Formula; Space group; Case; Functional; Remark; Result
AlN (aluminum nitride); -; Pd incorporated on the Al sublattice (Pd(Al)), charge 0, spin 3/2, about C3v symmetry, nucleus: Al with 4 N at 1.89 to 1.91 Å, 4.98 Å from the atom with the most spin; HSE06 hybrid DFT; -; "²⁷Al quadrupolar coupling constant 2.46 MHz; EFG asymmetry (V_xx − V_yy)/V_zz 0.00; N↑ − N↓ in the atom's Voronoi cell 0.003 electrons; s-projected spin magnetization within the atom's PAW sphere 0.001 electrons; p-orbital spin population in the atom's PAW sphere 0.002 electrons; d-orbital spin population in the atom's PAW sphere 0.001 electrons"
a single Ni adatom on Ta(110) under 3% of biaxial compression; -; -; RPBE; the same calculation in r2SCAN+rVV10 missed its lab check on metal adatoms; energy change on adsorbing an isolated atom on the surface (negative if bound) -4.577 eV
hexagonal Ti (titanium); #194; vacancy-assisted Sc migration, substituting for Ti, as a complex with a vacant Ti site; optB86b-vdW on r²SCAN geometries; "the same calculation in r2SCAN missed its lab check on differences between solutes; a structure wasn't relaxed in its final electronic state"; "E_a for diffusion, equilibrium c_v 2.60 eV; activation energy for diffusion with a frozen-in vacancy concentration 0.42 eV"
reaction HCl + Ti(OH)(OSiH₃)₃ → SiH₃(OH) + TiCl(OH)(OSiH₃)₂ in aqueous solution; -; in pure water, 1 M undissociated molecules, continuum solvation only; ωB97M-V/C-PCM//B3LYP-D4; checked against only a few measurements; ΔG_rxn at 25 °C -11.9 kJ/mol
gas-phase abstraction Si(CH3)3(N(CH3)2) + Cl → Si(CH2)(CH3)2(N(CH3)2) + HCl; -; -; r²SCAN-D4//ωB97X-D3(BJ); "the same calculation in ωB97M-V missed its lab check on activation energies; the saddle lies below the separated products"; ΔH‡(298 K) relative to separated reactants on the doublet surface -64.1 kJ/mol
clean monoclinic ZrO₂(001) surface; -; "surface Zr atom (bonded to 4 O, and to Cl of the adsorbate; 0.5 Å below the adsorbate-free surface's top heavy atom) beside reacted MoO2Cl2 (split into ClMoO2 (on O and Zr) and Cl (on Zr)), surface coverage 0.93 nm⁻²"; HSE06 ΔSCF on r²SCAN+rVV10 geometries; "its lab check passed, but had no case like this; the surface is metastable, as it has a lower form; other products may be lower; less sure for a transition metal in a compound"; Zr 3d5/2 CLS relative to the substrate component 0.11 eV
product-side complex in the gas-phase protolytic ligand exchange TiHCl₃ + H₂ → TiH₂Cl₂ + HCl; -; singlet state; ωB97X-D3(BJ); -; "H–Cl distance (bond formed in the reaction) 1.29 angstrom; MBO(H–Cl) for the bond formed during the reaction 0.94"
gaseous CoCp(PF3); -; name: (cyclopentadienyl)(trifluorophosphine)cobalt; binary-encounter-Bethe (BEB) theory on G0W0 levels//ωB97X-D3(BJ); not checked against measurements; "total ionisation cross section σ_ion for 8 eV electrons 0.0242 Å²; total ionisation cross section σ_ion for 10 eV electrons 0.612 Å²; total ionisation cross section σ_ion for 12 eV electrons 1.42 Å²; total ionisation cross section σ_ion for 15 eV electrons 3.05 Å²; total ionisation cross section σ_ion for 20 eV electrons 6.66 Å²; total ionisation cross section σ_ion for 30 eV electrons 13.0 Å²"
α-Al2O3; R-3c; Zn on Al's site next to interstitial Cu, in its lowest form at each charge; r2SCAN meta-GGA; "the supercell may bias an open shell's anisotropy; not checked against measurements"; "∂E^f/∂ε_biax, (001) plane, tensile ε > 0, q = +1, E_F = VBM -151 meV/%; dE_f/dε for uniaxial stress ∥ [100] (ε > 0 in tension, q = +1, E_F = E_VBM, min. over orientations) -74 meV/%; maximum strain derivative of the defect formation energy over orientations, uniaxial tension along [100], charge state +1, Fermi level at the VBM -25 meV/%"
a-InGaZnO (In:Ga:Zn = 1:1:2); -; "H atom (neighbours Zn at 1.85 Å (which has 3 O), In at 1.95 Å (5 O), Zn at 1.99 Å (3 O); nearest O at 2.56 and 2.62 Å) at an O vacancy holding one H (charge -1; as H on metal; the missing O was bonded to 2 In and 2 Zn; nearest metals Zn at 1.7 Å, Zn at 2.0 Å, In at 2.1 Å, In at 2.1 Å and In at 3.1 Å)"; LAK on r²SCAN geometries; "such values missed their lab check, which had only other elements; a learned potential made the glass; it may ionize in a larger cell; metals trap two of the electrons, and in HSE06 such forms are almost never as stable as charge +1"; "C_Q (e²qQ/h) of ²H -0.032 MHz; electric-field-gradient (EFG) asymmetry η 0.37"
Ga₂O₃ (amorphous); -; O atom (bonded to 4 Ga at 1.91 to 2.23 Å), quenched, defect-free, sample ID 8; HSE06 on r²SCAN geometries; "such values missed their lab check; a learned potential made the glass"; electric quadrupole coupling constant C_Q of the O-17 nucleus 2.32 MHz
cubic NbN (niobium mononitride); #225; under uniaxial tension along [221], all other stress components relaxed; r2SCAN meta-GGA; in r2SCAN the structure is unstable, or nearly so, even before it's strained; "strain energy at 1% tensile strain 0.7 meV/atom; strain energy at 2.5% tensile strain 4.2 meV/atom; strain energy at 5% tensile strain 17.0 meV/atom; strain energy at 6.2% tensile strain 26.2 meV/atom; strain energy at 7.5% tensile strain 36.6 meV/atom; strain energy at 8.1% tensile strain 41.9 meV/atom"
SiH₃CH₃* decomposition to SiH₂CH₃* + H* over Co/Si-terminated CoSi(100) with 13.7 atoms/nm² of predeposited silicon; -; slab cell with a surface area of 1.17 nm²; rev-vdW-DF2; this method missed its lab check on clean surfaces' barriers; "activation barrier relative to the adsorbed reactant 0.61 eV; E_a,rev (from separately adsorbed products) 1.61 eV; E_TS − E(gas-phase reactant) 0.27 eV"
gaseous GaHI2; -; name: hydridodiiodogallium; binary-encounter-Bethe (BEB) theory on G0W0 levels//ωB97X-D3(BJ); this method missed its lab check; maximum total ionisation cross section by electron impact 14.4 Å²
the aqueous cleavage of the Sn-O bond of Sn(OH)F2-OSn(OH)3 (a cluster model of SnO2) by HF2⁻; -; 3 further explicit waters, etchant at 1 mol/L, a path on which the metal first binds the new group; LC-ωPBE-D3(BJ)/SMD//B3LYP-D4; "this method missed its lab check; the metal has fewer neighbors than in many solids, so may react far more easily than its film; the metal may hold too few waters; ωB97M-V's barriers on metals are below measured ones; forms with a further bridge, which can be much lower, were left out"; "Δ‡G at 25 °C (greatest increase from the reactants or any preceding local minimum) 85.3 kJ/mol; log10 of the pseudo-first-order Eyring rate constant per bond in s⁻¹ at 25 °C and 1 mol/L etchant -2.2"
SiClF₃(ads) → SiF₃(ads) + Cl(ads) on WSi₂(112) (tetragonal, Si termination, F precoverage 9.6 nm⁻²); -; slab cell with a surface area of 1.24 nm²; harmonic transition-state theory on r²SCAN+rVV10//rev-vdW-DF2; "the same calculation in rev-vdW-DF2 missed its lab check on clean surfaces' barriers; the surface itself rearranges; the barrier may be too high, as the path starts above the reactants' lowest state; the layer rearranges into a higher form than its reference, and a lower one may exist; may include a further rebuilding of the surface"; "lg(k_fwd/s⁻¹) at 200 °C -12.5; lg(k_fwd/s⁻¹) at 300 °C -8.2; lg(k_fwd/s⁻¹) at 400 °C -5.2"
diffusion of As along the fcc Rh Σ5 (210)[001] symmetric tilt GB; -; -; DFT (PBEsol); the same calculation in r2SCAN missed its lab check; segregation energy relative to the most stable site in bulk Rh (negative = favourable) -1.29 eV
amorphous hydrogenated silicon with 10 at.% hydrogen content (simulated as H₁₂Si₁₀₈); -; reaction Si-H + NH3 → Si-NH2 + H2 of one molecule with one Si-H bond, one 1.5 Å target bond screened for a low TS, attacked Si coordinated by H (1.50 Å), Si (2.35 Å), Si (2.36 Å) and Si (2.38 Å), leaving H coordinated by 1 Si; transition-state theory on r²SCAN+rVV10; "not checked against measurements; a learned potential made the glass; other bonds change too; some cells of the glass have a lower form; may be several orders of magnitude too high; the highest of 2 saddles; rough, as the saddle's unstable mode wasn't resolved; no tunnelling or back reaction"; reaction rate per bond at 25 °C in equilibrium with a gas reservoir at 1 bar (log10 of the value in s⁻¹) -20.6
Co-doped Ru(101̄1) (one substitutional dopant, site 2.3 Å below the surface); -; -; rev-vdW-DF2; a lower magnetic state may have been missed; "Co height above the topmost atoms of the clean surface -2.29 angstrom; Co off-centering distance 0.02 angstrom; nearest-neighbor Co–Ru distance 2.49 angstrom; net Bader charge of Co 0.11 e; maximum host-atom displacement 0.07 angstrom"
single Ir-for-Si substitution in the terminating Si plane of NiSi₂(111); -; structural relaxation displaces iridium from the site; r²SCAN+rVV10 on rescaled rev-vdW-DF2 geometries; the same calculation in rev-vdW-DF2 missed its lab check on pure metals; "energy to replace one silicon atom with iridium using the elemental solids as reservoirs 0.84 eV; segregation energy ΔE_seg referenced to a like site 4.6 Å beneath the surface (negative values favour this site) 0.76 eV"
GaAs(110) surface with each top-layer Ga capped by one OH and each top-layer As by one H; -; band of the antisymmetric deformation of CH3 bonded to Si (6 modes per cell) at the reacting site after the step O-H* + SiMe3(NMe2) → O-SiMe3* + HNMe2, 1.4 nm² per periodic cell; DFT (PBEsol); the product may have lower forms; intensity-weighted average harmonic wavenumber 1385 cm-1
pristine Mo(110); -; band of the antisymmetric C-H stretch of CH3 bonded to In and Mo (one mode per cell) at the reacting site after the step InMe3 → InMe2* + Me*, 1.1 nm² per periodic cell; DFT (PBEsol); "not checked against measurements; the product may have lower forms"; infrared band strength per cell for out-of-plane polarisation 0.1 km/mol
elementary step (CH3C5H4)* + O* → cyclo[C(CH₂)CHCHCHCH]* + OH* on the Ir(100) surface; -; -; harmonic transition-state theory on rev-vdW-DF2; "this method missed its lab check on barriers; the barrier may be too low, as DFT didn't follow the whole path"; "log10 of the forward rate constant in s⁻¹ at 200 °C, per site at unit coverages 6.1; log10 of the forward rate constant in s⁻¹ at 300 °C, per site at unit coverages 7.1; log10 of the forward rate constant in s⁻¹ at 400 °C, per site at unit coverages 7.9; log₁₀(k_−1/s⁻¹), reverse step, per site with θ = 1 for each reacting adsorbate, T = 300 °C 3.7"
a-InGaZnO (In:Ga:Zn = 1:1:4); -; "Zn atom (neighbours O at 1.87, 1.92 and 2.00 Å; nearest metal Ga at 2.64 Å; 4.89 Å from the defect) at an O vacancy holding one H (charge 0; as H on metal; the missing O was bonded to 2 Ga and 2 Zn; nearest metals Ga at 1.8 Å, Zn at 1.8 Å, Zn at 2.5 Å, Ga at 2.6 Å and Zn at 3.3 Å)"; r2SCAN meta-GGA; "a learned potential made the glass; it may ionize in a larger cell; this form is never the stable one in HSE06"; "s-projected atomic spin population (PAW sphere) 0.023 electrons; p-orbital spin population in the atom's PAW sphere 0.037 electrons; d-orbital spin population in the atom's PAW sphere 0.022 electrons"